* SiI2CH3 on Si-terminated tetragonal MoSi2(112): rev-vdW-DF2 nearest-neighbour distance from adsorbate Si to surface Si 2.34 Å, length of the C–H bond in the adsorbed state 1.10 Å, length of the C–Si bond in the adsorbed state 1.87 Å, largest Si-I bond length inside the adsorbate 2.50 Å
* SiF2 adsorbed on Si-terminated C49-TiSi2(021) (axes a < c < b): rev-vdW-DF2 nearest-neighbour distance from adsorbate Si to surface Si 2.38 Å, length of the F–Si bond in the adsorbed state 1.61 Å